With RPBE on r2SCAN geometries, we obtain for the recoil ejection of HfCl4 from the surface of initially bare amorphous HfO2, with O replaced by 2 Cl at 7.5 per nm² (kick along the outward normal to the entire HfCl4 group with the ligands it shares with neighbours, 2 Hf–Cl and 1 Cl–Hf surface bonds, Hf 1.39 Å beneath the top atom, cell area 1.19 nm², 0 K) (remark: not checked against measurements; a learned potential made the glass) an E_removal (neutral HfCl4 to infinite separation, unrelaxed) of 2.60 eV.
With HSE06 on r2SCAN geometries, we obtain for the recoil ejection of O from the surface of fluorinated α-Al2O3(0001), with 15.3 bridging F per nm², then modified (O replaced by 2 F: 0.7 per nm²) (T = 0 K, cell area A = 1.37 nm², outward recoil ⊥ surface, O bound to 3 substrate Al atoms, height −4.54 Å relative to the topmost atom) (remark: not checked against measurements) a neutral O removal energy at frozen geometry of 9.80 eV.
With r2SCAN meta-GGA, we obtain for the recoil ejection of Si(CH3)3 from the surface of α-cristobalite SiO2(101) with 2.4 OSiMe3 and 2.4 OH per nm² (kick along the outward normal to the group Si(CH3)3 as a whole, which has 1 Si-O bond to the surface and whose Si lies 2.25 Å below the highest atom, 1.63 nm² cell at 0 K) (remark: not checked against measurements) an E_removal (neutral Si(CH3)3 to infinite separation, unrelaxed) of 5.97 eV.
With r2SCAN meta-GGA, we obtain for the recoil ejection of F from the surface of Si(110), with one H on each top Si atom, then modified (H replaced by F: 2.4 per nm²) (kick along the outward normal to the F atom, which has 1 F-Si bond to the surface and is outermost, 1.25 nm² cell at 0 K) (remark: this method missed its lab check on differences between elements' cohesive energies) a neutral F removal energy at frozen geometry of 5.80 eV.
Calculations on the recoil ejection of MoF from the surface of monolayer of MoS2 with S replaced by F at 1.4 per nm² (outward-normal kick to the whole MoF group incl. shared ligands, 5 Mo-S and 2 F-Mo bonds to the surface, Mo 1.58 Å below the highest atom, 1.40 nm² cell, 0 K) with r2SCAN+rVV10 on r2SCAN geometries (remark: not checked against measurements) yield an E_removal (neutral MoF to infinite separation, unrelaxed) of 12.05 eV.